Simulation summary

CaBe2Al2N4 in P-3m1
functional: r2SCAN
formation energy: -1.31 eV atom⁻¹

Pb2Y2O7 in Fd-3m
functional: HSE06
calculated E_g (direct): 2.32 eV

Bi3GeVMoO12 in Cc, (010) surface
functional: r2SCAN
ionisation energy: 7.52 eV

Ca2Sc2O5 in R-3m
functional: r²SCAN+rVV10
formation energy: -3.57 eV atom⁻¹

NaV2O4 in Pmmn
functional: r²SCAN+U
remark: the magnetic order is undecided
net spin moment: 0.43 Bohr magnetons per atom

K2Pt4H in R3m
functional: r2SCAN
V/N: 17.4 Å3/atom

Ca7Mg10Al16Te40 in R3, No. 146
functional: r2SCAN
formation energy: -0.91 eV atom⁻¹

AlB2-type ThAl2
functional: r2SCAN
root mean square Fermi velocity: 5.21 10⁵ m/s
a-axis plasma energy ħω_p: 2.28 eV
unscreened plasma frequency along b: 2.28 eV
plasma frequency along the c axis: 1.94 eV